Computed values

With HSE06 hybrid DFT, we obtain for the Sc$_3$RuGa$_2$Al$_3$(10$\bar{1}$0) surface (space group P$\bar{6}$2m, #189) (5.7 Å thin film) a DOS within ~0.2 eV of E$_F$ of 0.834 states/eV per atom.
Calculations on SrInN (space group P4/nmm, #129) with GGA-PBEsol yield a DOS within ~0.2 eV of E$_F$ of 0.172 states/eV per atom.
With r2SCAN meta-GGA, we obtain for a (010)-cut slab of Ni$_5$Al (around 11 Å thick, {110} surface in the parent cubic setting, substitutional Cu on the outermost Ni sites) a DOS within ~0.2 eV of E$_F$ of 0.801 states/eV per atom, a spin polarisation in the vicinity of the Fermi level of -44.14 % and a maximum site-projected spin moment of 0.465 μ_B.
Calculations on RhNi$_3$ (space group P6$_3$/mmc, #194) with GGA-PBEsol yield a DOS within ~0.2 eV of E$_F$ of 1.642 states/eV per atom, a spin polarisation in the vicinity of the Fermi level of -60.12 % and a maximum site-projected spin moment of 0.798 μ_B.
With HSE06 hybrid DFT, we obtain for the Au$_6$Cu$_7$(10$\bar{1}$1) surface (space group R$\bar{3}$m, #166) (12.6 Å thin film) (remark: doubtful) a DOS within ~0.2 eV of E$_F$ of 0.251 states/eV per atom.
Calculations on Sr$_3$Cu$_4$Al$_2$ (space group C2/m, #12) with r2SCAN meta-GGA yield a DOS within ~0.2 eV of E$_F$ of 0.501 states/eV per atom.
With r2SCAN meta-GGA, we obtain for the In$_2$CuAu$_3$Sn$_3$(11$\bar{2}$0) surface (space group P3m1, #156) (6.9 Å thin film) a DOS within ~0.2 eV of E$_F$ of 0.498 states/eV per atom.
Calculations on a (001)-cut slab of Al (film thickness ~12 Å) with DFT-LDA yield a DOS within ~0.2 eV of E$_F$ of 0.440 states/eV per atom.
Calculations on the SrAu$_2$Al$_2$(100) surface (space group I4/mmm, #139) (6.5 Å thin film) with v2-sregTM yield a DOS within ~0.2 eV of E$_F$ of 0.493 states/eV per atom.
Calculations on the Ga(010) surface (space group Cmcm, #63) (12.0 Å thin film) with LDA+SOC yield a DOS within ~0.2 eV of E$_F$ of 0.432 states/eV per atom.
Calculations on an isolated sheet of Hf$_2$VS$_6$ (space group R$\bar{3}$, #148) (2 ML) with rVV10 yield a DOS within ~0.2 eV of E$_F$ of 0.522 states/eV per atom, a spin polarisation in the vicinity of the Fermi level of 99.80 % and a maximum site-projected spin moment of 1.053 μ_B.
With r2SCAN meta-GGA, we obtain for the Sc$_5$S$_2$(110) surface (space group C2/c, #15) (11.0 Å thin film) a DOS within ~0.2 eV of E$_F$ of 1.015 states/eV per atom.
With HSE06 hybrid DFT, we obtain for the (100) surface of CaMnFeGe2 (space group I-4m2) (5.8 Å film) a DOS within ~0.2 eV of E$_F$ of 0.361 states/eV per atom, a spin polarisation in the vicinity of the Fermi level of -10.10 % and a maximum site-projected spin moment of 3.767 μ_B.
With HSE06 hybrid DFT, we obtain for the BaIr$_4$Si$_4$(001) surface (space group I4/m, #87) (4.1 Å thin film) (remark: doubtful) a DOS within ~0.2 eV of E$_F$ of 0.471 states/eV per atom.
With r2SCAN meta-GGA, we obtain for the MgZnGa(11$\bar{2}$0) surface (space group P$\bar{6}$m2, #187) (8.7 Å thin film) (remark: doubtful) a DOS within ~0.2 eV of E$_F$ of 0.413 states/eV per atom.
With GGA-PBEsol, we obtain for La3Zn2 (space group I4/mmm) a DOS within ~0.2 eV of E$_F$ of 1.030 states/eV per atom, an isotropic shear modulus μ (Hill approximation) of 22.60 GPa, a modulus of elasticity (Hill average) of 56.23 GPa, an elastic constant C$_{11}$ of 64.18 GPa, an elastic constant C$_{12}$ of 28.69 GPa and an elastic constant C$_{13}$ of 25.44 GPa.
With r2SCAN meta-GGA, we obtain for the TiVRhGa(110) surface (space group F$\bar{4}$3m, #216) (4.3 Å thin film) a DOS within ~0.2 eV of E$_F$ of 0.601 states/eV per atom, a spin polarisation in the vicinity of the Fermi level of 48.98 % and a maximum site-projected spin moment of 2.374 μ_B.
Calculations on the ordered NiGe$_{0.25}$Si$_{0.75}$(100) surface (space group Pmn2$_1$, #31) (8.3 Å thin film) with DFT-LDA yield a DOS within ~0.2 eV of E$_F$ of 0.434 states/eV per atom.
With HSE06 hybrid DFT, we obtain for Cu3Au-type MgPt$_3$ a DOS within ~0.2 eV of E$_F$ of 0.695 states/eV per atom and an average electron speed at the Fermi level of 5.494 10⁵ m/s.
With GGA-PBEsol, we obtain for Pd$_2$AgSn (space group Fm$\bar{3}$m, #225) a DOS within ~0.2 eV of E$_F$ of 0.388 states/eV per atom and an average electron speed at the Fermi level of 9.229 10⁵ m/s.
Calculations on the SrMgGe$_3$(001) surface (space group Cmcm, #63) (8.1 Å thin film) with optB88-vdW yield a DOS within ~0.2 eV of E$_F$ of 0.435 states/eV per atom.
With r²SCAN+SOC, we obtain for Mg3Au2Ag2 (space group R-3m) a DOS within ~0.2 eV of E$_F$ of 0.273 states/eV per atom.
Calculations on the (110) surface of Hf4PdCu (space group P4/mmm) (4.5 Å film) with HSE06 hybrid DFT yield a DOS within ~0.2 eV of E$_F$ of 0.875 states/eV per atom.
With HSE06 hybrid DFT, we obtain for the Pd$_3$AuZn$_4$(110) surface (space group P4/mmm, #123) (10.2 Å thin film) (remark: doubtful) a DOS within ~0.2 eV of E$_F$ of 0.261 states/eV per atom.
Calculations on the MoPt$_3$Cu$_2$(101) surface (space group P4/mmm, #123) (10.7 Å thin film) with OFR2 yield a DOS within ~0.2 eV of E$_F$ of 0.702 states/eV per atom.
With GGA-PBEsol, we obtain for the Ti$_4$RuFe$_3$(110) surface (space group P4/mmm, #123) (6.3 Å thin film) a DOS within ~0.2 eV of E$_F$ of 1.007 states/eV per atom, a spin polarisation in the vicinity of the Fermi level of -36.26 % and a maximum site-projected spin moment of 1.120 μ_B.
Calculations on Ag$_3$Cu$_2$Al$_3$ (space group R3m, #160) with HSE06 hybrid DFT yield a DOS within ~0.2 eV of E$_F$ of 0.245 states/eV per atom.
With DFT-LDA, we obtain for the (10-11) surface of CuAl4 (space group R-3m) (12.1 Å film) a DOS within ~0.2 eV of E$_F$ of 0.351 states/eV per atom.
With HSE06+D3(BJ), we obtain for a sheet of ErHCl (space group R-3m) (1 layer) a DOS within ~0.2 eV of E$_F$ of 0.140 states/eV per atom, a spin polarisation in the vicinity of the Fermi level of 24.50 % and a maximum site-projected spin moment of 2.967 μ_B.
Calculations on the RhPt$_3$(110) surface (space group P4/mmm, #123) (7.8 Å thin film) with DFT-LDA (remark: doubtful) yield a DOS within ~0.2 eV of E$_F$ of 1.847 states/eV per atom.
With vdW-DF, we obtain for a (001)-cut slab of MoNiB$_2$ (approximately 13 Å thick, indexed in the ordered unit cell, with Pt on the outermost Ni sites) a DOS within ~0.2 eV of E$_F$ of 0.390 states/eV per atom.
Calculations on the CoPdAu$_2$Sn$_4$(010) surface (space group C2/m, #12) (4.1 Å thin film) with WC (remark: doubtful) yield a DOS within ~0.2 eV of E$_F$ of 0.584 states/eV per atom.